GGA-PBEsol gives the [11-2]-oriented open step edge on the (111) face of ScAl3 (L12 structure, unreconstructed, one layer high, from the vicinal (243) surface with terraces 8.6 Å wide, second lowest-energy edge termination in PBEsol at midway chemical potentials, whose least coordinated atom is Al with 6 neighbours, with 0.33 fewer Sc atoms per period than the crystal and its terraces would have, mean over the Al atoms with 11 neighbours within 3.46 Å) a displacement u⊥ from the bulk lattice site (normal to the vicinal plane, positive outwards) of 0.10 Å and an average change from bulk in the lengths of bonds to neighboring atoms of 0.1 %.
r²SCAN gives the (110) surface of NiAl (Pm-3m) (16.2 Å slab, relaxed in the 1×1 cell, cut between atomic planes 2.02 Å apart, with Ni and Al outermost on both sides, for the Ni atom 2.12 Å below the outermost atom) an atomic displacement along the outward surface normal from the bulk-truncated position of -0.01 Å, an in-plane displacement from the bulk position of 0.00 Å, a net Bader charge of -1.67 e and a nearest Ni–Al separation of 2.467 Å.
GGA-PBEsol predicts that the step running along the [3-31] direction on the (110) facet of MoSi2 (C11b structure, unreconstructed, one layer high, from the vicinal (4 3 -3) surface with terraces 7.9 Å wide, for the Mo atom with 9 neighbours within 3.13 Å) has a displacement u⊥ from the bulk lattice site (normal to the vicinal plane, positive outwards) of -0.03 Å, an average change from bulk in the lengths of bonds to neighboring atoms of -0.6 % and an occupied d-band center relative to the Fermi level of -2.57 eV.
r²SCAN predicts that the (0001) surface of TaN (P-6m2) (WC-type structure, 17.3 Å slab, relaxed in the 1×1 cell, cut between atomic planes 1.44 Å apart, with Ta outermost on one side and N on the other, on the side cut with N outermost, for the Ta atom 1.04 Å below the outermost atom) (remark: r2SCAN probably overstates the clean faces' magnetism) has an atomic displacement along the outward surface normal from the bulk-truncated position of 0.09 Å, an in-plane displacement from the bulk position of 0.00 Å, a net Bader charge of 2.05 e and a nearest Ta–N separation of 1.987 Å.
r²SCAN gives the (10-11) surface of Al2O3 (R-3c) (corundum-type structure, 15.7 Å slab, relaxed in the 1×1 cell, cut between atomic planes 0.44 Å apart, with O outermost on both sides, for the O atom 0.82 Å below the outermost atom) an atomic displacement along the outward surface normal from the bulk-truncated position of 0.07 Å, an in-plane displacement from the bulk position of 0.24 Å, a net Bader charge of -1.66 e and a nearest O–Al separation of 1.768 Å.
GGA-PBEsol predicts that the close-packed A-step edge (square microfacet) on the (111) face of CoSi2 (C1 (fluorite), unreconstructed, vicinal plane: (113), terrace: 5.4 Å wide with a complete Si-Co-Si top layer, step: one layer high, edge: most stable in PBEsol at the centre of the chemical potential window, lowest coordination number: 5 (Si), excess over bulk and terraces: 1 Si per period, site: Si with coordination number 5 within 2.76 Å) has a displacement u⊥ from the bulk lattice site (normal to the vicinal plane, positive outwards) of -0.17 Å and an average change from bulk in the lengths of bonds to neighboring atoms of -3.5 %.
r²SCAN predicts that the ZrN (100) surface (Fm-3m) (slab thickness 16.1 Å, 1×1 surface unit cell, geometry optimized, interplanar distance at the cut 2.29 Å, mixed Zr/N termination on both faces, N at depth 2.32 Å from the uppermost atom) has an atomic displacement along the outward surface normal from the bulk-truncated position of 0.02 Å, an in-plane displacement from the bulk position of 0.00 Å, a net Bader charge of -1.97 e and a nearest N–Zr separation of 2.152 Å.
r²SCAN predicts that the RuSi (111) surface (Pm-3m) (asymmetric 16.8 Å slab cleaved across an interlayer gap of 0.84 Å to expose ruthenium and silicon faces, positions optimized in the 1×1 cell, silicon face, Si lying 1.39 Å deeper than the outermost atom) has an atomic displacement along the outward surface normal from the bulk-truncated position of 0.20 Å, an in-plane displacement from the bulk position of 0.00 Å, a net Bader charge of 0.73 e and a nearest Si–Ru separation of 2.444 Å.
GGA-PBEsol gives the ledge along [011] on the (100) surface terminated by the Al layer of AlRu (Pm-3m) (unreconstructed, one layer high, from the vicinal (6 -1 1) surface with terraces 12.6 Å wide, third lowest-energy edge termination in PBEsol at midway chemical potentials, whose least coordinated atom is Al with 7 neighbours, with 1 fewer Al atom per period than the crystal and its terraces would have, for the Al atom with 7 neighbours within 3.09 Å) a displacement u⊥ from the bulk lattice site (normal to the vicinal plane, positive outwards) of -0.14 Å and an average change from bulk in the lengths of bonds to neighboring atoms of -3.1 %.
r²SCAN gives the Al (100) surface (Fm-3m) (slab t = 16.0 Å, (1×1) relaxed, layer spacing at cut d = 1.99 Å, Al site 2.00 Å below top atom) an atomic displacement along the outward surface normal from the bulk-truncated position of 0.00 Å, an in-plane displacement from the bulk position of 0.00 Å, a net Bader charge of 0.00 e and a d_min(Al-Al) of 2.823 Å.
GGA-PBEsol gives the [11-2]-oriented open step edge on the (111) face of Ir (Fm-3m) (unreconstructed monolayer-high step modeled by a (354) vicinal slab with 10.8 Å terraces, site-averaged over Ir having 9 neighbors within a radius of 3.25 Å) a displacement u⊥ from the bulk lattice site (normal to the vicinal plane, positive outwards) of -0.07 Å, an average change from bulk in the lengths of bonds to neighboring atoms of -0.9 % and an occupied d-band center relative to the Fermi level of -3.21 eV.
r²SCAN gives the TiN (100) surface (Fm-3m) (16.9 Å thick slab, relaxed (1×1) surface cell, cleaved between planes 2.12 Å apart, both surfaces terminated by Ti and N, Ti atom 0.17 Å below the topmost atom) an atomic displacement along the outward surface normal from the bulk-truncated position of -0.12 Å, an in-plane displacement from the bulk position of 0.00 Å, a net Bader charge of 1.84 e and a nearest Ti–N separation of 1.986 Å.
r²SCAN+rVV10 gives the BN (10-10) surface (P63/mmc) (layered hexagonal structure, 17.3 Å slab, relaxed in the 1×1 cell, cut between atomic planes 1.44 Å apart, with B and N outermost on both sides, for the outermost N atom) an atomic displacement along the outward surface normal from the bulk-truncated position of -0.29 Å, an in-plane displacement from the bulk position of 0.90 Å, a net Bader charge of -2.27 e and a nearest N–B separation of 1.449 Å.
r²SCAN predicts that the (100) surface of NiSi (Pnma) (MnP-type structure, axes b < a < c, 15.3 Å slab, relaxed in the 1×1 cell, cut between atomic planes 0.87 Å apart, with Ni outermost on one side and Si on the other, on the side cut with Si outermost, for the Si atom 0.87 Å below the outermost atom) (remark: r2SCAN probably overstates the clean faces' magnetism) has an atomic displacement along the outward surface normal from the bulk-truncated position of 0.01 Å, an in-plane displacement from the bulk position of 0.16 Å, a net Bader charge of 0.15 e and a nearest Si–Ni separation of 2.223 Å.
GGA-PBEsol gives the [1-100]-oriented open step edge on the (0001) face of Ru (P63/mmc) (vicinal (11-28), 5.4 Å terraces, step height 1 ML, no reconstruction, avg. of 2 alternating steps, avg. over Ru sites with CN = 8 for r_cut = 3.15 Å) a displacement u⊥ from the bulk lattice site (normal to the vicinal plane, positive outwards) of -0.11 Å, an average change from bulk in the lengths of bonds to neighboring atoms of -2.1 % and an occupied d-band center relative to the Fermi level of -2.73 eV.
r²SCAN predicts that the TiC (311) surface (Fm-3m) (15.7 Å slab cleaved between layers 0.65 Å apart to expose C and Ti on opposite faces, positions optimized in the 1×1 cell, uppermost carbon atom of the carbon face) (remark: may depend on the slab's thickness; r2SCAN probably overstates the clean faces' magnetism) has an atomic displacement along the outward surface normal from the bulk-truncated position of -0.37 Å, an in-plane displacement from the bulk position of 1.80 Å, a net Bader charge of -0.74 e, a d_min(C-C) of 1.356 Å and an atomic magnetic moment of 0.00 Bohr magnetons.
GGA-PBEsol predicts that the step along [001] on the (110) surface of WSi2 (C11b structure, unreconstructed, one layer high, from the vicinal (530) surface with terraces 9.1 Å wide, mean over the W atoms with 8 neighbours within 3.13 Å) has a displacement u⊥ from the bulk lattice site (normal to the vicinal plane, positive outwards) of -0.11 Å, an average change from bulk in the lengths of bonds to neighboring atoms of -1.2 % and an occupied d-band center relative to the Fermi level of -2.38 eV.
r²SCAN gives the GaN (10-10) surface (P63mc) (wurtzite, 19.3 Å thick slab, relaxed (1×1) surface cell, cleaved across the 1.84 Å interlayer spacing, mixed Ga/N termination on both faces, Ga atom 0.25 Å below the topmost atom) an atomic displacement along the outward surface normal from the bulk-truncated position of -0.28 Å, an in-plane displacement from the bulk position of 0.17 Å, a net Bader charge of 1.51 e and a nearest Ga–N separation of 1.812 Å.
GGA-PBEsol gives B-steps, running along a close-packed direction with triangular microfacets, on the (111) surface of Pt (Fm-3m) (stepped (775) face without reconstruction, monolayer steps, 15.2 Å terrace width, 11-coordinate Pt atom counting bonds up to 3.32 Å) a displacement u⊥ from the bulk lattice site (normal to the vicinal plane, positive outwards) of 0.20 Å, an average change from bulk in the lengths of bonds to neighboring atoms of 1.3 % and an occupied d-band center relative to the Fermi level of -2.98 eV.
GGA-PBEsol gives the open step along [11-2] on the (111) surface of Rh (Fm-3m) (unreconstructed, one layer high, from the vicinal (354) surface with terraces 10.7 Å wide, for the Rh atom with 11 neighbours within 3.20 Å) a displacement u⊥ from the bulk lattice site (normal to the vicinal plane, positive outwards) of 0.03 Å, an average change from bulk in the lengths of bonds to neighboring atoms of -0.2 % and an occupied d-band center relative to the Fermi level of -2.92 eV.
r²SCAN predicts that the NbLiO3 (01-12) surface (R3c) (LiNbO3-type structure, 18.7 Å slab, relaxed in the 1×1 cell, cut between atomic planes 0.98 Å apart, with Li outermost on one side and O on the other, on the side cut with O outermost, for the Nb atom 0.75 Å below the outermost atom) (remark: may depend on the slab's thickness) has an atomic displacement along the outward surface normal from the bulk-truncated position of 0.05 Å, an in-plane displacement from the bulk position of 0.14 Å, a net Bader charge of 2.79 e and a nearest Nb–O separation of 1.832 Å.
r²SCAN predicts that the GeTe (11-20) surface (R3m) (polar rhombohedral structure, 16.8 Å slab, relaxed in the 1×1 cell, cut between atomic planes 2.09 Å apart, with Ge and Te outermost on both sides, for the Ge atom 1.88 Å below the outermost atom) has an atomic displacement along the outward surface normal from the bulk-truncated position of 0.20 Å, an in-plane displacement from the bulk position of 0.21 Å, a net Bader charge of 0.44 e and a nearest Ge–Te separation of 2.744 Å.
r²SCAN predicts that the HfO2 (001) surface (P21/c) (baddeleyite structure, axes a < b < c, β = 100°, 15.6 Å slab, relaxed in the 1×1 cell, cut between atomic planes 0.21 Å apart, with O outermost on both sides, for the O atom 1.64 Å below the outermost atom) has an atomic displacement along the outward surface normal from the bulk-truncated position of -0.09 Å, an in-plane displacement from the bulk position of 0.24 Å, a net Bader charge of -1.27 e and a nearest O–Hf separation of 1.946 Å.
r²SCAN gives the LiF (110) surface (Fm-3m) (slab thickness 15.5 Å, 1×1 surface unit cell, geometry optimized, interplanar distance at the cut 1.41 Å, mixed Li/F termination on both faces, F at depth 1.36 Å from the uppermost atom) an atomic displacement along the outward surface normal from the bulk-truncated position of 0.02 Å, an in-plane displacement from the bulk position of 0.00 Å, a net Bader charge of -0.91 e and a nearest F–Li separation of 1.88 Å.
r²SCAN gives the Si3N4 (10-11) surface (P63/m) (β-Si3N4-type structure, 15.9 Å slab, relaxed in the 1×1 cell, cut between atomic planes 0.26 Å apart, with N outermost on both sides, for the N atom 0.75 Å below the outermost atom) (remark: may depend on the slab's thickness) an atomic displacement along the outward surface normal from the bulk-truncated position of -0.29 Å, an in-plane displacement from the bulk position of 0.68 Å, a net Bader charge of -2.26 e and a nearest N–Si separation of 1.734 Å.
GGA-PBEsol gives B-steps, running along a close-packed direction with triangular microfacets, on the (111) surface of Ag (Fm-3m) (unreconstructed monolayer-high step modeled by a (775) vicinal slab with 15.7 Å terraces, site-averaged over Ag having 9 neighbors within a radius of 3.44 Å) a displacement u⊥ from the bulk lattice site (normal to the vicinal plane, positive outwards) of -0.03 Å, an average change from bulk in the lengths of bonds to neighboring atoms of -0.5 % and an occupied d-band center relative to the Fermi level of -4.15 eV.
r²SCAN predicts that the GaP (110) surface (F-43m) (outermost P atom of a relaxed 1×1 slab, Ga–P-terminated on both sides, thickness 19.3 Å, interlayer spacing 1.93 Å at the cleavage plane) has an atomic displacement along the outward surface normal from the bulk-truncated position of 0.20 Å, an in-plane displacement from the bulk position of 0.13 Å, a net Bader charge of -0.79 e and a nearest P–Ga separation of 2.317 Å.
GGA-PBEsol predicts that a kink in the step along [001] on the (110) surface of W (Im-3m) (unreconstructed, from the vicinal (10 5 -1) surface with kinks 7.9 Å apart and terraces 6.7 Å wide, mean over the W atoms with 11 neighbours within 3.28 Å) has a displacement u⊥ from the bulk lattice site (normal to the vicinal plane, positive outwards) of -0.03 Å, an average change from bulk in the lengths of bonds to neighboring atoms of -0.2 % and an occupied d-band center relative to the Fermi level of -2.38 eV.
GGA-PBEsol gives the close-packed A-step edge (square microfacet) on the (111) face of NiSi2 (fluorite structure, unreconstructed, terrace ending in a whole Si-Ni-Si layer, one layer high, from the vicinal (335) surface with terraces 12.1 Å wide, lowest-energy edge termination in PBEsol at midway chemical potentials, whose least coordinated atom is Si with 5 neighbours, stoichiometric, mean over the Si atoms with 6 neighbours within 2.80 Å) a displacement u⊥ from the bulk lattice site (normal to the vicinal plane, positive outwards) of -0.11 Å and an average change from bulk in the lengths of bonds to neighboring atoms of -1.9 %.
r²SCAN predicts that the Cu (210) surface (Fm-3m) (slab t = 16.0 Å, (1×1) relaxed, layer spacing at cut d = 0.80 Å, Cu site 0.68 Å below top atom) has an atomic displacement along the outward surface normal from the bulk-truncated position of -0.01 Å, an in-plane displacement from the bulk position of 0.00 Å, a net Bader charge of -0.02 e and a d_min(Cu-Cu) of 2.482 Å.
GGA-PBEsol gives the step along [-111] on the (211) surface of Mo (Im-3m) (unreconstructed, one layer high, from the vicinal (523) surface with terraces 11.1 Å wide, mean over the Mo atoms with 12 neighbours within 3.25 Å) a displacement u⊥ from the bulk lattice site (normal to the vicinal plane, positive outwards) of 0.03 Å, an average change from bulk in the lengths of bonds to neighboring atoms of -0.8 % and an occupied d-band center relative to the Fermi level of -2.58 eV.
r²SCAN predicts that the WC (10-10) surface (P-6m2) (WC-type structure, 17.7 Å slab, relaxed in the 1×1 cell, cut between atomic planes 1.68 Å apart, with C outermost on one side and W on the other, on the side cut with W outermost, for the outermost C atom) has an atomic displacement along the outward surface normal from the bulk-truncated position of 0.97 Å, an in-plane displacement from the bulk position of 1.42 Å, a net Bader charge of -1.42 e and a nearest C–W separation of 2.082 Å.